| Compound | Space group | System | Functional | Remark | Result |
|---|---|---|---|---|---|
| InGaZnO4 | P2/m | Al on Ga's site next to interstitial O, with its cations ordered, net spin 1 μB at charge -1 and 0 μB at charge -2, in a metastable form at charge -2 | HISS | one charge is never the lowest (negative U); the pair isn't bound at some charges; one vibration describes it poorly; such values missed their lab check | S (q = -1, from the q = -2 geometry) 63; effective phonon frequency ħΩ for charge state -1 in the -1/-2 configuration coordinate diagram 22 meV; S (q = -2, from the q = -1 geometry) 57; effective phonon frequency ħΩ for charge state -2 in the -1/-2 configuration coordinate diagram 35 meV; PL FWHM (0 K, hole capture, initial charge -2) 0.38 eV |
| diamond cubic Si | Fd-3m | Bi on Si's site next to Te on Si's site, net spin 1 μB at charge +2 and 0 μB at charge +1 | HISS | one charge is never the lowest (negative U); it has rearranged away from the named sites; the pair isn't bound at some charges; one vibration describes it poorly; such values missed their lab check | S (q = +2, from the q = +1 geometry) 67; effective phonon frequency ħΩ for charge state +2 in the +2/+1 configuration coordinate diagram 7 meV; S (q = +1, from the q = +2 geometry) 53; effective phonon frequency ħΩ for charge state +1 in the +2/+1 configuration coordinate diagram 10 meV; full width at half maximum of the emission band at 0 K for electron capture at charge +2 0.09 eV |
| diamond-cubic germanium | Fd-3m | S–Ga defect pair (S_Ge–Ga_Ge), net spin 1 μB at charge 0 and 0 μB at charge -1 | DD-r2SCAN | it has rearranged away from the named sites; one vibration describes it poorly; such values missed their lab check | S (q = 0, from the q = -1 geometry) 50; effective phonon frequency ħΩ for charge state 0 in the 0/-1 configuration coordinate diagram 11 meV; S (q = -1, from the q = 0 geometry) 12; effective phonon frequency ħΩ for charge state -1 in the 0/-1 configuration coordinate diagram 13 meV |
| zinc blende gallium monoarsenide | F-43m | H–O defect pair (H_i–O_As), net spin 1 μB at charge +1 and 0 μB at charge 0, in a metastable form at charge 0 | DD-r2SCAN | one charge is never the lowest (negative U); it has rearranged away from the named sites; one vibration describes it poorly; from an extrapolated curve; such values missed their lab check | S (q = +1, from the q = 0 geometry) 64 |
| α-quartz SiO2 | P3221 | Sn on Si's site next to interstitial H, net spin 0 μB at charge +1 and 1 μB at charge 0 | HISS | one vibration describes it poorly; such values missed their lab check | S (q = +1, from the q = 0 geometry) 97; effective phonon frequency ħΩ for charge state +1 in the +1/0 configuration coordinate diagram 22 meV; S (q = 0, from the q = +1 geometry) 74; effective phonon frequency ħΩ for charge state 0 in the +1/0 configuration coordinate diagram 25 meV; PL FWHM (0 K, hole capture, initial charge 0) 0.60 eV |
| monoclinic gallium sesquioxide | - | substitutional P on the O site (P_O), on the O site with 3 Ga neighbours at a mean 1.91 Å, net spin 0 μB at charge +1 and 1 μB at charge 0, in a metastable form at charge +1 | HSE | a lower electronic state was found; one charge is never the lowest (negative U); one vibration describes it poorly; such values missed their lab check | S (q = +1, from the q = 0 geometry) 40; effective phonon frequency ħΩ for charge state +1 in the +1/0 configuration coordinate diagram 56 meV; effective phonon frequency ħΩ for charge state 0 in the +1/0 configuration coordinate diagram 43 meV |
| cubic scandium sesquioxide | Ia-3 | vacancy on the Sc sublattice (V_Sc), on the Sc site with 6 O neighbours at a mean 2.12 Å, net spin 0 μB at charge -1 and 1 μB at charge -2, in a metastable form at charge -2 | r²SCAN | one charge is never the lowest (negative U); one vibration describes it poorly; from an extrapolated curve; such values missed their lab check | S (q = -1, from the q = -2 geometry) 13 |
| alpha-quartz GeO2 | P3121 | vacancy of Ge, net spin 0 μB at charge -2 and 1 μB at charge -3, in a metastable form at charge -2 | r²SCAN | a lower electronic state was found; one charge is never the lowest (negative U); an unsure charge correction; one vibration describes it poorly; such values missed their lab check | S (q = -2, from the q = -3 geometry) 64; effective phonon frequency ħΩ for charge state -2 in the -2/-3 configuration coordinate diagram 48 meV; effective phonon frequency ħΩ for charge state -3 in the -2/-3 configuration coordinate diagram 19 meV |
| beta-trisilicon tetranitride | - | vacancy–B defect pair (V_N–B_Si), on the N site with 3 Si neighbours at a mean 1.73 Å, net spin 1 μB at charge -1 and 0 μB at charge -2 | DD-r2SCAN | one charge is never the lowest (negative U); the pair isn't bound at some charges; one vibration describes it poorly; such values missed their lab check | S (q = -1, from the q = -2 geometry) 46; effective phonon frequency ħΩ for charge state -1 in the -1/-2 configuration coordinate diagram 44 meV; S (q = -2, from the q = -1 geometry) 34; effective phonon frequency ħΩ for charge state -2 in the -1/-2 configuration coordinate diagram 52 meV; PL FWHM (0 K, hole capture, initial charge -2) 0.58 eV |
| hafnium zirconate | Pc | N in an interstitial position (N_i), net spin 0 μB at charge +5 and 1 μB at charge +4, in a metastable form at charge +4 | HISS | one charge is never the lowest (negative U); an unsure charge correction; one vibration describes it poorly; a lower structure may be missing; such values missed their lab check | S (q = +5, from the q = +4 geometry) 31; effective phonon frequency ħΩ for charge state +5 in the +5/+4 configuration coordinate diagram 63 meV; S (q = +4, from the q = +5 geometry) 110; effective phonon frequency ħΩ for charge state +4 in the +5/+4 configuration coordinate diagram 38 meV |
| zinc-blende GaP | F-43m | vacancy of P, net spin 1 μB at charge -2 and 0 μB at charge -3 | HISS | one charge is never the lowest (negative U); the same atoms are lower as another defect; one vibration describes it poorly; such values missed their lab check | S (q = -2, from the q = -3 geometry) 24; effective phonon frequency ħΩ for charge state -2 in the -2/-3 configuration coordinate diagram 12 meV; S (q = -3, from the q = -2 geometry) 120; effective phonon frequency ħΩ for charge state -3 in the -2/-3 configuration coordinate diagram 11 meV |
| wurtzite zinc monoxide | - | substitutional As on the O site (As_O), net spin 0 μB at charge +5 and 1 μB at charge +4, in a metastable form at charge +5 | DD-r2SCAN | it has rearranged away from the named sites; one charge is never the lowest (negative U); the same atoms are lower as another defect; an unsure charge correction; one vibration describes it poorly; such values missed their lab check | S (q = +5, from the q = +4 geometry) 60; effective phonon frequency ħΩ for charge state +5 in the +5/+4 configuration coordinate diagram 38 meV; effective phonon frequency ħΩ for charge state +4 in the +5/+4 configuration coordinate diagram 17 meV |